compound; symmetry; theory; remark; shortest distance from Os to its first shell of neighbours [Å]; longest distance from Os to its first shell of neighbours [Å]
OsCaBa2O6; #225; PBEsol; doubtful; 1.925; 1.925